[ωB97X-D3(BJ)] vapor-phase conversion of Pt(CH3)2(CO)2 into Pt(SiH2Cl)(CH3)2Cl(CO)2 via SiH2Cl2 oxidative addition: entropy of activation at 298 K and 1 bar (singlet pathway, from separated reactants) = -189.1 J/(mol K), ZPE correction to the singlet barrier height measured from the isolated reactants = 4.3 kJ/mol